First-principles data

At the SCAN+rVV10 level, CdGe2Cl6 in C2/m shows a m_h* (harmonic average over directions) of 1.620 m0.
At the HLE17 level, MgSc2O4 in Cmce (remark: doubtful) shows a m_h* (harmonic average over directions) of 2.434 m0.
At the r2SCAN level, ordered AlSiAs0.25P0.75 in Cm, monoclinic shows a m_h* (harmonic average over directions) of 0.284 m0, an ω_max(Γ) of the simulation cell of 493.7 cm-1 and a ΔE_mix vs. P3m1 AlSiP and P3m1 AlSiAs of 0.407 meV per atom.
According to PBEsol, BaAu2HfSe3S in P1, triclinic has a m_h* (harmonic average over directions) of 0.500 m0, a Hill-averaged shear modulus G_H of 8.12 GPa, a Hill Young's modulus E_H of 22.43 GPa, a Poisson's ratio (Hill) of 0.381 and a polycrystalline longitudinal elastic wave velocity v_l of 2.358 km/s.